Computed values

DFT (PBE) run on monoclinic Na2H2AsCl (Pm, No. 6) finished: formation energy = -0.59 eV/atom
DFT-LDA run on Si3N2P2 (P21/m) finished: formation energy = -0.55 eV/atom
DFT (PBE) run on trigonal Ga5AlAs6 (P31m, No. 157) (remark: doubtful: it includes the strain energy of another functional's geometry) finished: formation energy = -0.35 eV/atom
DFT (PBE) run on monoclinic ScB3O6 (C2, No. 5) finished: formation energy = -2.69 eV/atom